Simulation summary

According to r2SCAN+rVV10 shifted to the HSE06 gap, monoclinic Cs3GeTe3 [C2/c, No. 15] has a computed absorption onset relative to the band gap of 0.03 eV, a photon energy at which the direct absorption coefficient reaches 10 μm⁻¹ of 2.20 eV, a direct-transition absorption coefficient α(589 nm) of 7.3 per μm and a theoretical maximum power conversion efficiency of a 0.5 μm thick solar cell from direct absorption of 23.6 %.
At the DFT (r2SCAN) level, orthorhombic ThAu [Cmcm, No. 63] shows an electronic density of states at the Fermi level N(EF) of 0.82 per eV per atom.
According to r2SCAN shifted to the HSE06 gap, trigonal NaSrLaH6 [P3, No. 143] has a zero-frequency electronic refractive index of 1.94, an electronic contribution to the dielectric constant of 3.78, an index of refraction at 589 nm of 2.02, a long-wavelength birefringence of 0.019, a birefringence at 589 nm of 0.013 and an Abbe number (νd) of 19.
At the DFT (r2SCAN) level, orthorhombic Cr5B6 [Cmmm, No. 65] shows an E_form of -0.39 eV per atom.
According to DFT (r2SCAN), tetragonal Zr2RhAu [P4/mmm, No. 123] has an electronic density of states at the Fermi level N(EF) of 0.78 per eV per atom.
At the hybrid DFT (HSE06) level, orthorhombic AlSiP3 [Pnma, No. 62] shows a computed smallest direct gap of 1.90 eV and a computed Eg (with SOC) of 0.87 eV.
According to hybrid DFT (HSE06), triclinic Yb3AgO6 [P-1, No. 2] has a computed smallest direct gap of 2.18 eV.
According to DFT (r2SCAN), cubic Rb3MnH6 [Fm-3m, No. 225] has an average atomic basin volume of rubidium from Bader analysis of 27.6 Å^3, an average atomic basin volume of manganese from Bader analysis of 11.6 Å^3 and an average atomic basin volume of hydrogen from Bader analysis of 11.7 Å^3.
At the DFT (r2SCAN) level, La3IrAg [Pnma] shows an E_form of -0.52 eV per atom.
According to r2SCAN+U, CeCmCl5 [P21/m] has a Ce 5d orbital occupancy per atom of 1.4, an occupied Ce 5d band center relative to the valence band maximum of -4.97 eV, a Ce 4f orbital occupancy per atom of 1.3, an occupied Ce 4f band center relative to the valence band maximum of -0.98 eV, an occupation number n_6d per Cm atom of 1.6 and a center of gravity of occupied Cm 6d states relative to the valence band edge Ev of -4.51 eV.
At the r2SCAN+rVV10 level, monoclinic K3CeNp2S6 [C2/m, No. 12] shows a conduction-band density-of-states effective mass of 0.79 mₑ, a CB effective density of states at room temperature of 1.8e+19 cm^-3, a gap to the next-higher conduction band in the same spin channel of 0.29 eV, an energy of the opposite-spin conduction band minimum above the CBM of 0.41 eV, a hole density-of-states effective mass of 19 mₑ and a Nv at room temperature of 2.1e+21 cm^-3.
At the DFT (r2SCAN) level, SrAgAs [P-62m] shows a real permittivity ε′ at 633 nm of 13 and an ε2 at 633 nm of 6.0.
According to DFT (r2SCAN), tetragonal Sc5Mg3 [P4/mmm, No. 123] has a net spin moment of 0.00 μB per atom.
According to r2SCAN+rVV10, Na3Sr2YbBi3 [Amm2] has an imaginary dielectric function ε2 (interband only) at 0.5 eV of 2.6, an imaginary dielectric function ε2 (interband only) at 0.75 eV of 2.1, an imaginary dielectric function ε2 (interband only) at 1 eV of 2.3, an imaginary dielectric function ε2 (interband only) at 1.25 eV of 1.7, an imaginary dielectric function ε2 (interband only) at 1.5 eV of 1.9 and an imaginary dielectric function ε2 (interband only) at 2 eV of 4.7.
According to hybrid DFT (HSE06), triclinic C7H10CuO10 [P-1, No. 2] has a computed band-gap energy of 4.17 eV.
At the hybrid DFT (HSE06) level, orthorhombic K2RuOF4 [Pbam, No. 55] shows a highest Ru on-site moment magnitude within atom-centered spheres of 0.86 Bohr magnetons.
At the r2SCAN+U+rVV10 level, triclinic CsSrTiBr6 [P1, No. 1] shows a nearest-neighbour bond length d(Ti–Br) of 2.57 Å, a nearest-neighbour bond length d(Sr–Br) of 3.07 Å and a nearest-neighbour bond length d(Cs–Br) of 3.43 Å.
At the DFT (r2SCAN) level, tetragonal ScTiCoRh [P4mm, No. 99] shows a ρλ along the worst axis of 19.1 ×10⁻¹⁶ Ω m² and a degree of spin polarization of the current of 76 %.
According to r2SCAN+rVV10, monoclinic RbCuPtSe3 [P21/m, No. 11] has a Rb-site Vzz of -3.32 ×10²¹ V/m², a Rb-site field-gradient asymmetry parameter of 0.85, a magnitude of CQ(Rb) of 10.7 MHz, a highest-frequency Rb NQR line of 5.97 MHz, a Cu-site Vzz of -1.83 ×10²¹ V/m² and a Cu-site field-gradient asymmetry parameter of 0.82.
According to DFT (r2SCAN), tetragonal Y2RuPdC [P4/mmm, No. 123] has a K0 of 125 GPa.
According to r2SCAN+rVV10, triclinic C16H14N2O [P-1, No. 2] has an O-site Vzz of -14.5 ×10²¹ V/m², an O-site field-gradient asymmetry parameter of 0.20, a magnitude of CQ(O) of 8.99 MHz and a highest-frequency O NQR line of 2.68 MHz.
At the r2SCAN+rVV10 level, orthorhombic Rb2MgGaSb2 [Ibam, No. 72] shows a Rb-site Vzz of 0.88 ×10²¹ V/m², a Rb-site field-gradient asymmetry parameter of 0.19, a magnitude of CQ(Rb) of 2.85 MHz, a highest-frequency Rb NQR line of 1.44 MHz, a Mg-site Vzz of 0.20 ×10²¹ V/m² and a Mg-site field-gradient asymmetry parameter of 0.98.
At the r2SCAN+rVV10 level, monoclinic C12H12NO2P [P21, No. 4] shows a ΔE(VB1–VB2) of 0.00 eV.
According to DFT (r2SCAN), orthorhombic Ca7Sb3N2 [Cmmm, No. 65] has an E_form of -1.19 eV per atom.
According to DFT (r2SCAN), ScTaIr2 [Pm] has a Sc 3d projected DOS at the Fermi level (states/eV per Sc atom) of 0.22, a Ta 5d projected DOS at the Fermi level (states/eV per Ta atom) of 0.76 and an Ir 5d projected DOS at the Fermi level (states/eV per Ir atom) of 0.31.
At the DFT (r2SCAN) level, hexagonal HfIr3B4 [P63/m, No. 176] (remark: metallic, and in good metals electrons carry most of the heat) shows a ratio of bulk modulus to shear modulus of 2.50, a longitudinal sound velocity of 5.31 km s⁻¹, a shear-wave speed cs of 2.71 km s⁻¹, a mean sound speed of 3.04 km s⁻¹, a Debye temperature TD of 408 K and a minimum lattice thermal conductivity of 1.2 W/(m K).
At the r2SCAN shifted to the HSE06 gap level, cubic Cs3P6N11 [P4132, No. 213] shows a photon energy at which the direct absorption coefficient reaches 10 μm⁻¹ of 6.64 eV, a direct-transition absorption coefficient α(589 nm) of 0.00 per μm and a theoretical maximum power conversion efficiency of a 0.5 μm thick solar cell from direct absorption of 0.0 %.
At the DFT (r2SCAN) level, Mg11Pd4Au9 [Cmmm] shows an average partial charge on magnesium by Bader partitioning of 1.61 e, an average partial charge on palladium by Bader partitioning of -1.12 e and an average partial charge on gold by Bader partitioning of -1.47 e.
According to r2SCAN+rVV10, rhombohedral LiSc3I8 [R-3m, No. 166] has an electronic density of states at the Fermi level N(EF) of 0.26 per eV per atom.
According to DFT (r2SCAN), rhombohedral Cs4Au7Sn2 [R-3m, No. 166] has a reflectivity at 450 nm of 47 %, a reflectivity at 550 nm of 35 %, a reflectivity at 633 nm of 29 % and a reflectivity at 650 nm of 31 %.
At the r2SCAN+rVV10 level, monoclinic BiPS4 [P21/c, No. 14] shows a computed band-gap energy of 2.23 eV.
According to r2SCAN+rVV10, triclinic C10H12N2O8S2 [P-1, No. 2] has a magnitude of CQ(S) of 12.6 MHz and a highest-frequency S NQR line of 6.36 MHz.